Calculated properties

With r²SCAN, we obtain for orthorhombic Au$_{2}$GeO$_{3}$ [P2$_{1}$2$_{1}$2$_{1}$] a net spin moment of 0.00 μB/atom.